We ran ωB97X-D3(BJ) on gaseous HfMe(NMe2)⁻ (doublet, anion of: (dimethylamido)(methyl)hafnium) (remark: more diffuse functions might bind the anion more) and found that its r(Hf-C) (center to ligand) is 2.249 Å, its R_Hf–N is 2.069 Å and its θ_C-Hf-N is 132 degrees.
We ran RPBE//rev-vdW-DF2 on the dissociation step CH2OH(a) → CH2(a) + OH(a) on the Si-terminated C49-TiSi2(021) slab (bulk cell with a < c < b) (remark: the surface itself rearranges) and found that its activation barrier relative to the adsorbed reactant is 1.01 eV.
We ran ωB97M-V//ωB97X-D3(BJ) on the gas-phase dissociation SiMe2Et → SiMeEt + CH3 (remark: not checked against measurements) and found that its bond dissociation energy at 0 K is 2.56 eV.
We ran ωB97M-V//ωB97X-D3(BJ) on the electron-induced loss of a singly charged iodine cation from gas-phase GeBrI3 leaving neutral GeBrI2 and 2 free electrons (remark: not checked against measurements) and found that its thermodynamic threshold energy at 0 K is 12.55 eV.
We ran HSE06 on r²SCAN geometries on an O atom (bonded to 2 In and 2 Zn; 2.93 Å from the defect) at an O vacancy holding one H (charge +1; as H on metal; the missing O was bonded to 3 In and 1 Zn; nearest metals In at 2.0 Å, In at 2.2 Å, Zn at 2.3 Å, In at 2.4 Å and Zn at 3.2 Å) in amorphous In-Ga-Zn-O (In:Ga:Zn = 4:1:1) (remark: such values missed their lab check; a learned potential made the glass; the sign means little, as η is near 1) and found that its ¹⁷O quadrupole coupling constant (C_Q) is 2.59 MHz.
We ran DD-PBE0 on r²SCAN+rVV10 geometries on Ti-site-substituted BaTiO3 in the perovskite structure (1 Hf per 8 f.u.) (space group R3m, zero stress) (remark: not checked against measurements) and found that its calculated bandgap energy is 4.06 eV.
When an ordered monolayer of the thiol C12H10S (R-SH → RS* + H*, R = biphenyl-4-yl, H* on a surface anion) on clean (0001) facet of α-phase Al2O3 is calculated with rev-vdW-DF2 (remark: not checked against measurements; a small difference, which magnifies errors), the reaction energy ΔE_r per molecule inserted into the monolayer (from 2.56 to 3.41 molecules/nm², negative if downhill) is -2.2 eV and the reaction energy ΔE_r per molecule inserted into the monolayer (from 3.41 to 5.11 molecules/nm², negative if downhill) is -1.7 eV.
We ran B2GP-PLYP-D3(BJ)//ωB97X-D3(BJ) on the gas-phase ion-pair formation e⁻ + SiMe2(NMe2)2 → SiMe(NMe2)2⁺ + CH3⁻ + e⁻ (remark: not checked against measurements) and found that its thermodynamic threshold energy at 0 K is 8.92 eV.